First-principles data

## clean (0001) surface of ruthenium, (2,4-dimethylpentadienyl)(ethylcyclopentadienyl)ruthenium adsorbed on a full inhibitor layer of pyridine (bound by pyridine → pyridine*; 2.5 per nm²), less one molecule per cell,, 1.57 nm² surface unit cell
r2SCAN+rVV10 results
remark: not checked against measurements
molecular adsorption energy (negative if bound): -1.29 eV

## amorphous SiO2 with 4.1 OH per nm², tetrakis(dimethylamido)hafnium adsorbed on a full inhibitor layer of HCOOH (bound by HCOOH + OH* → CHO2* + H2O; 4.1 per nm²), 1.45 nm² cell
ωB97M-V//r2SCAN+rVV10 results
remark: not checked against measurements; one patch of a glass that a learned potential made; the slab has a lower form
molecular adsorption energy (negative if bound): -1.00 eV